α-quartz SiO$_2$(10$\bar{1}$0) with 7.6 vicinal silanols per nm², band of the umbrella of CH3 bonded to Si (3 modes per cell) at the reacting site after the step O-H* + SiMe3(NMe2) → O-SiMe3* + HNMe2, 1.3 nm² cell / rev-vdW-DF2 (remark: not checked against measurements; the product may have lower forms) / IR intensity per cell from the dynamic dipole normal to the surface: 16 km/mol